the reaction cyclo[C(CHCH2)CHCHCHCH]* → cyclo[C(CHCH)CHCHCHCH]* + H* on Ru(0001) by harmonic transition-state theory on RPBE//rev-vdW-DF2 → log10 of the rate constant of the forward reaction in s⁻¹ at 200 °C 8.9, log10 of the rate constant of the forward reaction in s⁻¹ at 300 °C 9.6, log10 of the rate constant of the forward reaction in s⁻¹ at 400 °C 10.2, log10 of the backward rate constant in site⁻¹ s⁻¹ at 300 °C and unit coverages 7.8